Calculated properties

Q: What does PET-OMAD-S (machine-learned potential) give for Al2Ru (Fm-3m, #225)?
A: The lowest ω_opt(Γ) (< 0 if imaginary) is 277.0 1/cm.

Q: What does PBE give for SiGe (R-3m) (+1% biaxial strain in the (0001) plane)?
A: The lowest ω_opt(Γ) (< 0 if imaginary) is 76.10 1/cm.

Q: What does PET-OMat-S (machine-learned potential) give for hexagonal close-packed Li (+3.6% [11-20]/[1-100] shear strain)?
A: The lowest ω_opt(Γ) (< 0 if imaginary) is 129.4 1/cm.

Task: estimate the PET-MAD-S 1.6 (machine-learned potential) result for PdAu2Sn2Sb (P-4m2, #115).
Answer: lowest ω_opt(Γ) (< 0 if imaginary) -31.30 1/cm

Q: What does PET-OMat-S (machine-learned potential) give for TaInAs (C2, #5)?
A: The lowest ω_opt(Γ) (< 0 if imaginary) is 49.98 1/cm.

Task: estimate the CHGNet 0.3.0 (machine-learned potential) result for CoNiTe2 (P-3m1, #164) (at p = 5 GPa).
Answer: lowest ω_opt(Γ) (< 0 if imaginary) -74.89 1/cm

Task: estimate the LDA result for GeSb2O6 (P-31m, #162).
Answer: lowest ω_opt(Γ) (< 0 if imaginary) 95.13 1/cm

Q: What does optB88-vdW give for WSSe (P-3m1, #164) ([11-20] axis strained uniaxially by -0.75%)?
A: The lowest ω_opt(Γ) (< 0 if imaginary) is 22.98 1/cm.

Task: estimate the RPBE result for rock salt LaP (-1.2% isotropic strain within the (001) plane).
Answer: lowest ω_opt(Γ) (< 0 if imaginary) 130.7 1/cm

Task: estimate the PBEsol result for In3GaN3As (P3m1, #156) (+4.5% [0001]/[11-20] shear strain).
Answer: lowest ω_opt(Γ) (< 0 if imaginary) 26.29 1/cm

Task: estimate the PBEsol result for wurtzite AlP ([1-100] axis strained uniaxially by +1%).
Answer: lowest ω_opt(Γ) (< 0 if imaginary) 98.81 1/cm, mean high-frequency relative permittivity 8.396 and orientationally averaged refractive index in the long-wavelength limit 2.898
In experiments on unstrained AlP (F-43m), the electronic permittivity is 7.54. In experiments on unstrained AlP (sphalerite, F-43m), the refractive index is 3.1 (298 K, far infrared, below TO phonon (static)).

Q: What does MACE-MPA-0 (machine-learned potential) give for RbInSiO4 (P63)?
A: The lowest ω_opt(Γ) (< 0 if imaginary) is -27.92 1/cm.

Task: estimate the PET-OMat-S (machine-learned potential) result for CoAgCu (Imm2, #44).
Answer: lowest ω_opt(Γ) (< 0 if imaginary) 127.7 1/cm

Task: estimate the PBEsol result for RhPt (R-3m) (-1.6% biaxial strain in the (0001) plane).
Answer: lowest ω_opt(Γ) (< 0 if imaginary) 122.6 1/cm

Q: What does PBEsol give for TiN (+2% isotropic strain within the (001) plane)?
A: The lowest ω_opt(Γ) (< 0 if imaginary) is 472.9 1/cm.

Q: What does PBEsol give for Li2O (Pn-3m, #224)?
A: The lowest ω_opt(Γ) (< 0 if imaginary) is -87.07 1/cm.

Task: estimate the PBEsol result for Mg2Cd2SeTe3 (C2).
Answer: lowest ω_opt(Γ) (< 0 if imaginary) 41.40 1/cm, mean high-frequency relative permittivity 6.740 and orientationally averaged refractive index in the long-wavelength limit 2.596

Q: What does SevenNet-l3i5 (machine-learned potential) give for Ba3LaSi8 (Cmmm, #65)?
A: The lowest ω_opt(Γ) (< 0 if imaginary) is 51.99 1/cm.

Task: estimate the PET-OMat-S (machine-learned potential) result for Hf6ZrC4N3 (R3m, #160).
Answer: lowest ω_opt(Γ) (< 0 if imaginary) 59.45 1/cm

Q: What does PET-OMAD-S+D3(BJ) (machine-learned potential) give for cubic perovskite PbTiO3?
A: The lowest ω_opt(Γ) (< 0 if imaginary) is -128.2 1/cm.

Q: What does PET-OMat-S (machine-learned potential) give for PdPtNi6 (P4/mmm)?
A: The lowest ω_opt(Γ) (< 0 if imaginary) is 107.2 1/cm.

Task: estimate the MACE-MPA-0 (machine-learned potential) result for La2ScInO6 (P4/mmm, #123).
Answer: lowest ω_opt(Γ) (< 0 if imaginary) -260.4 1/cm

Task: estimate the EAM (force field) result for TiW (Cmmm, #65) ((001) in-plane biaxial strain of +2%, no out-of-plane cell relaxation).
Answer: lowest ω_opt(Γ) (< 0 if imaginary) 89.83 1/cm

Task: estimate the PET-OMat-S (machine-learned potential) result for Fe3Zn (Pm-3m).
Answer: lowest ω_opt(Γ) (< 0 if imaginary) 188.8 1/cm